DFT results

Ta3GeSn2 [P3m1] | SCAN | formation energy 0.4 eV/atom